HSE03 predicts that Pd5Sn7 (I4mm, No. 107) has a volume of 21.0 Å³/atom. r2SCAN predicts that Mg2CdHg4S7 (R3m, No. 160) has a volume of 25.0 Å³/atom. GAM gives Rb4SSe (P4/mmm) (+0.5% biaxial strain in the (001) plane) a calculated band gap of 1.55 eV. evGW0@r2SCAN predicts that SrYInSnO6 (R3, No. 146) has a calculated smallest direct gap of 4.527 eV. mBEEF gives Ba2HfSe4 (I4/mmm) (+1% biaxial strain in the (001) plane) a volume of 31.7 Å³/atom. r2SCAN predicts that HfTaN (Cmmm, No. 65) has a volume of 14.4 Å³/atom. LAK gives La2Ni2AsP (P-6m2) an energy of formation of -1.14 eV/atom. PBEsol predicts that NiCuSb2 (P-3m1) (+2% biaxial strain in the (11-20) plane, other dimensions held) (remark: without LO-TO splitting) has a top optical phonon of 213 cm-1.